Within r²SCAN+rVV10, a neutral Li vacancy in RbLiCrO₄ in P31c (42-atom simulation cell, with respect to the elemental phases) (remark: doubtful: it includes the strain energy of another functional's geometry) is found to have a formation enthalpy of 5.9 eV. A neutral Ti vacancy (6-fold site) in Ti₄C₃Bi in R3̄m (32-atom simulation cell, with respect to the elemental phases) was studied in r²SCAN+SOC (remark: doubtful: it includes the strain energy of another functional's geometry), where its formation enthalpy equals 6.7 eV.